First-principles data

Ga₂InN₆Sc₃ (space group P3m1) was studied in r2SCANh, where its computed band gap equals 2.14 eV.
Within SevenNet-0 (machine-learned potential), Au₂Mn (space group I4/mmm) is found to have an atomic volume of 17.1 A^3/atom.
AlGaInP₃ (space group P3m1) was studied in DFT-PBEsol, where its C13 equals 41.97 GPa, its C33 equals 157.0 GPa, its C44 equals 36.90 GPa, its Poisson's ratio (Voigt–Reuss–Hill average) equals 0.272, its Vickers hardness predicted by an empirical model equals 6.351 GPa and its longitudinal sound velocity vl (polycrystalline) equals 5.907 km/s.
MgPd (space group Pm3̄m) (in the unit cell of MgAu) was studied in LDA (VWN), where its isotropically averaged Drude plasma energy equals 7.408 eV and its (ρλ)_avg over directions equals 8.548 10⁻¹⁶ Ω m².
Within DFT-PBEsol, MoFe2Al (space group I4/mmm) is found to have an E_f of -0.24 eV/atom.
Within DFT-PBE, beta-lithium aluminide (space group Fd3̄m) (-1% (111) biaxial strain) is found to have a lowest q = 0 optical phonon frequency ν_opt (minus sign if imaginary) of 275.3 1/cm.
AlCu₂Ni (space group F4̄3m) was studied in DFT-PBE, where its E_f equals -0.26 eV/atom.
nickel gallium sulfide (space group C2/m) (+1.5% strain along the [010] axis, no transverse cell relaxation) was studied in rev-vdW-DF2, where its average nearest-neighbor distance equals 2.286 Å, its d_min(S–first shell) equals 2.235 Å and its longest S bond length in the first coordination shell equals 2.408 Å.